DFT results

Li2CdPb (Fm-3m), at the r2SCAN equilibrium geometry by LAK -> product ρλ of resistivity and mean free path (constant mean free path) 12.2 ×10⁻¹⁶ Ω m²
the reaction Al(N(CH3)2)2(dmap)* → Al(N(CH3)2)(dmap)* + N(CH3)2* on Al/Ni-terminated NiAl(110), dmap: 1-dimethylamino-2-propoxide by harmonic transition-state theory on optB88-vdW//rev-vdW-DF2 (remark: the same calculation in rev-vdW-DF2 missed its lab check on barriers) -> log10 of the forward rate constant in s⁻¹ (200 °C) 6.4, log10 of the forward rate constant in s⁻¹ (300 °C) 7.4, log10 of the forward rate constant in s⁻¹ (400 °C) 8.1, log10 of the backward rate constant in s⁻¹ (300 °C, per site at unit coverages) 8.6, log10 of the reaction probability per collision from the gas (300 °C) 0.0
bilayer HfSe2 (parallel, AbC BcA stacking), registry given bottom first, anions in caps by optB86b-vdW (remark: not checked against measurements) -> valence band maximum relative to the vacuum above -5.580 eV, conduction band minimum relative to the vacuum above -5.222 eV
amorphous phase of In-Ga-Zn-O with 1:4:1 cation stoichiometry, O atom (neighbours Ga at 1.83 Å (which has 4 O), Ga at 1.87 Å (5 O), In at 2.16 Å (5 O); 3.25 Å from the defect) at an O vacancy (charge +1; the missing O was bonded to 1 Ga and 2 Zn; nearest metals Zn at 1.6 Å, Ga at 2.0 Å, Zn at 2.2 Å, Ga at 3.2 Å and In at 3.6 Å) by HSE06 on r2SCAN geometries (remark: a learned potential made the glass; this form is never the stable one in HSE06) -> net s spin on the atom (in its PAW sphere) 0.003 electrons, net p spin on the atom (in its PAW sphere) 0.047 electrons
3-layer-thick MoSe2 film with an AbA–CaC–AcA stacking pattern, registry given bottom first, anions in caps by HSE06-D3(BJ) on r2SCAN+rVV10 geometries (remark: not checked against measurements) -> electrostatic potential step (vacuum above minus below) 47.4 mV, out-of-plane 2D polarization (positive upward) 0.420 pC/m
the reaction SiCl2I2* → SiCl2I* + I* on Si-terminated Mo3Si(110) by optB88-vdW//rev-vdW-DF2 (remark: not checked against measurements) -> reaction energy (each species adsorbed separately) -0.42 eV
gas-phase DEA reaction GeFBr + e⁻ → GeF⁻ + Br by r2SCAN-D4//ωB97X-D3(BJ) (remark: not checked against measurements) -> thermochemical threshold energy at 0 K 2.59 eV
bare Ir(111), In atom (in CH3In; bonded to C, and to 3 Ir of the surface) of reacted InMe3 (split into CH3In (on Ir) and 2 × CH3 (on Ir)), coverage 0.98 per nm² by RPBE ΔSCF on r2SCAN+rVV10 geometries (remark: not checked against measurements; other products may be lower) -> core-level In 3d5/2 binding-energy shift (relative to In bonded to 3 C in gaseous InMe3, after adding the adsorbate-free surface's work function) -1.22 eV
the reaction SiFI3* → SiFI2* + I* on Si-terminated NiSi2(111) by RPBE//rev-vdW-DF2 (remark: not checked against measurements) -> reaction energy (each species adsorbed separately) -1.10 eV
Cd interstitial in hydrogenated amorphous silicon carbonitride (a-SiCN:H, 39 at.% H), charge state q = 0, arithmetic mean over cells by r²SCAN (remark: the glass is a bond-switching model) -> Bader charge of Cd (at the transition state of migration) 0.14 e, net spin moment (at the transition state of migration) 0 μB, distance from Cd to its nearest atom (at the transition state of migration) 2.52 Å, strain energy of the glass (at the transition state of migration) 0.48 eV
native oxide of tungsten, modeled as amorphous WO3 with 4.1 OH per nm², reaction butanal → butanal* (bound by its C and its O), A = 1.46 nm², P = 10 Pa by transition-state theory on rev-vdW-DF2//r2SCAN+rVV10 (remark: this method missed its lab check on sticking probabilities; a higher saddle may lie on the way; an unconfirmed saddle; from a constrained structure, not a true saddle; one patch of a glass that a learned potential made; the product can fall back, so it assumes a further step that takes 1 s; with estimated vibrations) -> log10 of the net rate per site in s⁻¹, ignoring competing reactions (150 °C) -10.0, log10 of the net rate per site in s⁻¹, ignoring competing reactions (250 °C) -10.9, log10 of the net rate per site in s⁻¹, ignoring competing reactions (350 °C) -11.5, log10 of the net rate per site in s⁻¹, ignoring competing reactions (450 °C) -12.0
gas-phase reaction SiH2Br2 → SiH2Br + Br by r2SCAN-D4//PBE0-D3(BJ) (remark: not checked against measurements) -> reaction enthalpy at 298 K 373.9 kJ/mol
clean Cu(111), reaction HfCp(NMe2)3 → C11H22HfN3* + H* (by C-H scission; HfCp(NMe2)3 = (cyclopentadienyl)tris(dimethylamido)hafnium) at a full inhibitor layer of acetic acid (bound by AcOH → C2H3O2* + ½ H2; 6.7 per nm²), A = 1.48 nm², P = 10 Pa by transition-state theory on optB88-vdW//r2SCAN+rVV10 (remark: not checked against measurements; the inhibitors move aside, over an unknown barrier; with estimated vibrations) -> Arrhenius activation energy of the reaction from the adsorbed state (250 °C) 2.22 eV, log10 of the rate constant of the reaction from the adsorbed state in s⁻¹ (250 °C) -8.6, log10 of the reaction probability per collision (250 °C) -21.4
ordered Hf0.5Zr0.5O2 (Pc), N interstitial defect (N_i), polar orthorhombic, layer-by-layer Hf/Zr ordering on (001), defect charge -3, O site (nearest neighbors: 2 Zr at 2.04–2.16 Å, 1 Hf at 2.13 Å) by r²SCAN (remark: such values missed their lab check; metastable, as the same atoms form a lower defect) -> initial-state O 1s binding-energy shift from the perfect crystal (one atom 3.3 Å from the defect's centre) -0.81 eV, initial-state O 1s binding-energy shift from the perfect crystal (one atom 3.4 Å from the defect's centre, the lower in value of 2 sorts there) -0.52 eV, initial-state O 1s binding-energy shift from the perfect crystal (one atom 3.4 Å from the defect's centre, the higher in value of 2 sorts there) -0.44 eV, initial-state O 1s binding-energy shift from the perfect crystal (one atom 4.1 Å from the defect's centre) -0.60 eV, initial-state O 1s binding-energy shift from the perfect crystal (one atom 4.7 Å from the defect's centre) -0.61 eV
gas-phase dissociative ionization e⁻ + Hf(OMe)4(CO) → Hf(OMe)4 + CO⁺ + 2 e⁻ by PBE0-D3(BJ)//ωB97X-D3(BJ) (remark: not checked against measurements) -> thermochemical threshold energy at 0 K 14.08 eV
two-atom system of uncharged N and Cs in free space, lowest state found, E(AB) − E(A) − E(B) by scalar-relativistic CCSD(T) (remark: not checked against measurements) -> interaction energy (0.2 Å apart) 7108.1 eV, interaction energy (0.25 Å apart) 4387.2 eV, interaction energy (0.3 Å apart) 2894.6 eV, interaction energy (0.35 Å apart) 2018.6 eV, interaction energy (0.4 Å apart) 1457.0 eV, interaction energy (0.45 Å apart) 1067.4 eV
amorphous InGaZnO4 of low density (5.53 g/cm³), O atom (bonded to 3 In and 1 Zn at 2.01 to 2.42 Å), defect-free, quenched sample 8 by r²SCAN (remark: such values missed their lab check; a learned potential made the glass) -> quadrupole coupling C_Q of ¹⁷O -2.03 MHz, field-gradient asymmetry η 0.46
amorphous gallium zinc oxide with an atomic Ga:Zn ratio of 2:1, O atom (bonded to 2 Ga and 1 Zn at 1.85 to 1.94 Å), quenched sample no. 1, free of defects by HSE06 on r2SCAN geometries (remark: such values missed their lab check; a learned potential made the glass) -> quadrupole coupling C_Q of ¹⁷O 5.90 MHz
Σ27 (552)[1-10] symmetric tilt grain boundary in bcc Ta by LAK + Landauer transport (remark: the same calculation in r2SCAN missed its lab check; may depend on the cell's size) -> specific resistance 0.996 fΩ m², mean electron reflection probability 61.9 %, Landauer conductance per area 0.6217 ×10¹⁵ S/m²
rupture of the silicon-silicon dimer bond of SiH-Si by the aqueous OH⁻ anion in a model silicon cluster (a nine-atom cage taken from Si(100) and passivated with hydrogen), 1 M etchant, 3 more waters treated explicitly, associative channel by LC-ωPBE-D3(BJ)/SMD//B3LYP-D4 (remark: this method missed its lab check) -> Gibbs energy of the product complex relative to the separated reactants (25 °C) -53.1 kJ/mol
amorphous In-Ga-Zn oxide (In:Ga:Zn = 3:1:2), In atom (neighbours O at 2.04, 2.09, 2.11, 2.17 and 2.23 Å; nearest metal Zn at 2.98 Å), defect-free, quenched sample 7 by r2SCAN ΔSCF (remark: not checked against measurements; a learned potential made the glass) -> core-level In 3d binding-energy shift (relative to its element's mean in the defect-free film) 0.05 eV
H/Si0.5Ge0.5(100)-(2×1) (two H per dimer, one on each atom), reaction Ru(tmm)(CO)3 → Ru(tmm)(CO)2* + CO (Ru(tmm)(CO)3 = tricarbonyl(trimethylenemethane)ruthenium), 1.22 nm² supercell by HSE06-D3(BJ)//r2SCAN+rVV10 (remark: r2SCAN+rVV10 missed its lab check on barriers; one random arrangement of the alloy) -> activation barrier (from the adsorbed state) 1.71 eV, transition-state energy (relative to the separated reactants) 1.16 eV
bare TiN(100), H2 adsorbed on a full inhibitor layer of pyridine (bound by pyridine → C5H4N* + ½ H2; 4.5 per nm²), 1.78 nm² cell by r2SCAN+rVV10 (remark: this method missed its lab check on layers' densities and losses) -> molecular adsorption energy (negative if bound) -0.18 eV
substitutional Co on the Si site at the Si-terminated CoSi2(111)/Ru(0001) coincidence interface, antisite coverage of one per 0.86 nm², surface unit cells matched 7:13, relative rotation 5.2°, 2% and 2% strain on Ru by RPBE (remark: not checked against measurements; an idealized interface, with no sites tried inside the Ru; the antisite atom relaxes over 1 Å off that site) -> segregation energy from a substitutional site in bulk CoSi2 (negative if bound) (most stable site) -0.44 eV